When the Mg + Sb system (two neutral atoms in free space) (most stable electronic state found, E = 0 for the dissociated atoms) is calculated with scalar-relativistic LDA (remark: not checked against measurements), the energy relative to the separated atoms at R = 2 Å is 1.244 eV, the energy relative to the separated atoms at R = 2.2 Å is -0.247 eV, the energy relative to the separated atoms at R = 2.4 Å is -0.826 eV and the energy relative to the separated atoms at R = 2.6 Å is -0.915 eV.

When the Sb + Re system (two neutral atoms in free space) (most stable electronic state found, E = 0 for the dissociated atoms) is calculated with scalar-relativistic Hartree-Fock (remark: not checked against measurements; lacks spin-orbit coupling, which matters here), the energy relative to the separated atoms at R = 1.8 Å is 12.57 eV, the energy relative to the separated atoms at R = 2 Å is 5.264 eV, the energy relative to the separated atoms at R = 2.2 Å is 2.000 eV and the energy relative to the separated atoms at R = 2.4 Å is 0.650 eV.